First-principles data

At the HISS + transition-state theory with a kT/h prefactor level, a Si dangling bond (backed by three C) near the interface of SiO2 on the polar faces of 4H-SiC (0.8 Å into the 4H-SiC from interface 1, the Si face, (0001), of 4H-SiC against SiO2, total charge 0, reaction: Si-H + HF → Si-F + H2) (remark: one path at one site in one model; not checked against measurements) shows a log10 of the forward rate constant (s⁻¹) from the ZPE-corrected barrier at 125 °C of -5.6, a log10 of the forward rate constant (s⁻¹) from the ZPE-corrected barrier at 400 °C of 2.2, a log10 of the ZPE-corrected reverse rate constant in s⁻¹ at 125 °C of -14.4 and a log10 of the ZPE-corrected reverse rate constant in s⁻¹ at 400 °C of -3.0.
At the LC-ωPBE + transition-state theory with a kT/h prefactor level, an interfacial Si dangling bond with two Si and one Ge neighbours at HfO2/SiO2 on Si0.75Ge0.25(001) coherently strained to Si (0.4 Å into the Si0.75Ge0.25 from interface 1, the upper (001) face of Si0.75Ge0.25 against SiO2, total charge 0, reaction: Si• + H2O → Si-OH + H) (remark: one path at one site in one model; the released atom ends up bonded, not free; the start differs between HSE06 and r2SCAN; not checked against measurements) shows a log10 of the forward rate constant (s⁻¹) from the ZPE-corrected barrier at 125 °C of 1.5 and a log10 of the forward rate constant (s⁻¹) from the ZPE-corrected barrier at 400 °C of 6.4.
According to HISS + transition-state theory with a kT/h prefactor, regular Hf–O bond near the interface between amorphous In2O3 and amorphous HfO2 on top of it (2.0 Å into the amorphous HfO2 from interface 1, total charge 0, reaction: Hf-O + H2O → Hf-OH + H-O) (remark: one path at one site in one model; the bonds that change differ from those named; may include a change elsewhere in the stack; not checked against measurements) has a log10 of the forward rate constant (s⁻¹) from the ZPE-corrected barrier at 125 °C of -6.5, a log10 of the forward rate constant (s⁻¹) from the ZPE-corrected barrier at 400 °C of 1.6, a log10 of the ZPE-corrected reverse rate constant in s⁻¹ at 125 °C of -6.0 and a log10 of the ZPE-corrected reverse rate constant in s⁻¹ at 400 °C of 2.0.
At the HSE06 + transition-state theory with a kT/h prefactor level, regular O atom near the a-SiO2/a-InGaZnO4 interface (3.3 Å into the amorphous InGaZnO4 from interface 1, total charge +1, reaction: O-H → H on another O, sought towards the channel's middle) (remark: one path at one site in one model; may include a change elsewhere in the stack; not checked against measurements) shows a log10 of the forward rate constant (s⁻¹) from the ZPE-corrected barrier at 125 °C of 10.5 and a log10 of the forward rate constant (s⁻¹) from the ZPE-corrected barrier at 400 °C of 11.7.
According to HSE06 + transition-state theory with a kT/h prefactor, an O vacancy near the interface of orthorhombic Hf0.5Zr0.5O2(100) on amorphous SiO2 (0.3 Å into the orthorhombic Hf0.5Zr0.5O2 from interface 1, total charge +1, reaction: H in the O vacancy → the vacancy + H on a nearby anion) (remark: one path at one site in one model; not checked against measurements) has a log10 of the forward rate constant (s⁻¹) from the ZPE-corrected barrier at 125 °C of -2.2, a log10 of the forward rate constant (s⁻¹) from the ZPE-corrected barrier at 400 °C of 4.2, a log10 of the ZPE-corrected reverse rate constant in s⁻¹ at 125 °C of 4.8 and a log10 of the ZPE-corrected reverse rate constant in s⁻¹ at 400 °C of 8.4.
At the HISS + transition-state theory with a kT/h prefactor level, ordinary Si–Si bond in the vicinity of the Si(001)/SiO2 interface (0.2 Å into the amorphous SiO2 from interface 2, total charge 0, reaction: Si-Si + HF → Si-F + H-Si) (remark: one path at one site in one model; more than one step, with one saddle converged; not checked against measurements) shows a log10 of the forward rate constant (s⁻¹) from the ZPE-corrected barrier at 125 °C of 0.8, a log10 of the forward rate constant (s⁻¹) from the ZPE-corrected barrier at 400 °C of 6.0, a log10 of the ZPE-corrected reverse rate constant in s⁻¹ at 125 °C of -15.4 and a log10 of the ZPE-corrected reverse rate constant in s⁻¹ at 400 °C of -3.6.
At the LC-ωPBE + transition-state theory with a kT/h prefactor level, a threefold-coordinated Si atom (Si_3≡Si•) near the interface of HfO2/SiO2 on Si(001) (0.6 Å into the Si from interface 4, the lower (001) face of Si against SiO2, total charge 0, reaction: Si• + H2O → Si-OH + H) (remark: one path at one site in one model; the released atom ends up bonded, not free; not checked against measurements) shows a log10 of the forward rate constant (s⁻¹) from the ZPE-corrected barrier at 125 °C of -2.0, a log10 of the forward rate constant (s⁻¹) from the ZPE-corrected barrier at 400 °C of 4.3, a log10 of the ZPE-corrected reverse rate constant in s⁻¹ at 125 °C of 0.3 and a log10 of the ZPE-corrected reverse rate constant in s⁻¹ at 400 °C of 5.7.
At the HSE06 + transition-state theory with a kT/h prefactor level, a Si dangling bond with back-bonds to two Si and one O near the interface between SiO2 and Si0.75Ge0.25(001) pseudomorphic to Si (0.7 Å into the Si0.75Ge0.25 from interface 2, total charge 0, reaction: Si-H → bare Si + H in a nearby bond) (remark: one path at one site in one model; this method missed its lab check) shows a log10 of the forward rate constant (s⁻¹) from the ZPE-corrected barrier at 125 °C of -23.4, a log10 of the forward rate constant (s⁻¹) from the ZPE-corrected barrier at 400 °C of -8.3, a log10 of the ZPE-corrected reverse rate constant in s⁻¹ at 125 °C of 3.9 and a log10 of the ZPE-corrected reverse rate constant in s⁻¹ at 400 °C of 7.8.
According to r²SCAN + transition-state theory with a kT/h prefactor, V_O near the a-HfO2/a-InGa3Zn2O8 interface (0.7 Å into the amorphous InGa3Zn2O8 from interface 1, total charge +1, reaction: H in the O vacancy → the vacancy + H on a nearby anion) (remark: one path at one site in one model; not checked against measurements) has a log10 of the forward rate constant (s⁻¹) from the ZPE-corrected barrier at 125 °C of 3.7, a log10 of the forward rate constant (s⁻¹) from the ZPE-corrected barrier at 400 °C of 7.7, a log10 of the ZPE-corrected reverse rate constant in s⁻¹ at 125 °C of 1.4 and a log10 of the ZPE-corrected reverse rate constant in s⁻¹ at 400 °C of 6.3.
At the HISS + transition-state theory with a kT/h prefactor level, V_O near the a-Al2O3/a-InGa3Zn2O8 interface (1.7 Å into the amorphous InGa3Zn2O8 from interface 2, total charge 0, reaction: the O vacancy + H2 → 2 H on its cations) (remark: one path at one site in one model; an end point may not be fully relaxed; not checked against measurements) shows a log10 of the forward rate constant (s⁻¹) from the ZPE-corrected barrier at 125 °C of -1.1, a log10 of the forward rate constant (s⁻¹) from the ZPE-corrected barrier at 400 °C of 4.8, a log10 of the ZPE-corrected reverse rate constant in s⁻¹ at 125 °C of -4.2 and a log10 of the ZPE-corrected reverse rate constant in s⁻¹ at 400 °C of 3.0.
At the HISS + transition-state theory with a kT/h prefactor level, a dangling bond of Ge3≡Ge• type near the Ge(001)/GeO2 interface (1.5 Å into the Ge from interface 2, total charge 0, reaction: Ge-H → H in one of that atom's back bonds) (remark: one path at one site in one model; the bonds that change differ from those named; not checked against measurements) shows a log10 of the forward rate constant (s⁻¹) from the ZPE-corrected barrier at 125 °C of -2.3, a log10 of the forward rate constant (s⁻¹) from the ZPE-corrected barrier at 400 °C of 4.2, a log10 of the ZPE-corrected reverse rate constant in s⁻¹ at 125 °C of 6.7 and a log10 of the ZPE-corrected reverse rate constant in s⁻¹ at 400 °C of 9.5.
According to r²SCAN + transition-state theory with a kT/h prefactor, V_O near the a-HfO2/a-InGaZn4O7 interface (0.6 Å into the amorphous InGaZn4O7 from interface 1, total charge +2, reaction: H in the O vacancy + H on a nearby anion → the vacancy + H2) (remark: one path at one site in one model; may include a change elsewhere in the stack; not checked against measurements) has a log10 of the forward rate constant (s⁻¹) from the ZPE-corrected barrier at 125 °C of 4.3 and a log10 of the forward rate constant (s⁻¹) from the ZPE-corrected barrier at 400 °C of 8.0.